Simulation summary

Al2Sc in Fd-3m, cubic, suspended 0.8 nm diameter [110]-oriented nanowire, Al10Sc5 per period, 15 atoms in total by PBEsol on rescaled r²SCAN geometries => electronic density of states at the Fermi energy, N(EF) 0.775 states/(eV atom)
bare, unpassivated (001) surface of the C54 polymorph of TiSi2, C atom (bonded to 3 H and N; C-N 1.44 Å) of intact adsorbed SiH(NMe2)3, adsorbate coverage of 0.64 per nm² by PBEsol ΔSCF on r²SCAN+rVV10 geometries (remark: not checked against measurements; the thin slab distorts; the surface is metastable, as it has a lower form) => ΔBE(C 1s) vs. C bonded to 3 H and N in SiH(NMe2)3(g) (adsorbate-free surface work function added) -1.04 eV
Si(100)-(2×1), with one H on each dimer atom, those unreacted Si-H bonds that were held in place (7 per cell) around the step Si-H* + BCl3 → Si-BCl2* + HCl, 1.2 nm² cell by finite-field PBEsol (remark: not checked against measurements; each bond is taken as a local mode) => total stretching-mode intensity IIR before the reaction step (surface-normal field) 95 km/mol
hydroxylated (101) face of α-cristobalite SiO2 with 4.9 OH nm⁻² present as single silanols, band of the O-H stretch of weakly hydrogen-bonded OH bonded to Si (the lower in wavenumber of 2 such; one mode per cell) at the reacting site before the step O-SiMe3* + SiCl4 → O-SiCl3* + SiMe3Cl (earlier: SiMe3(NMe2) binds at O-H and loses NMe2 as HNMe2), 1.6 nm² surface cell by HSE06-D3(BJ) (remark: not checked against measurements) => out-of-plane IR intensity per cell 21 km/mol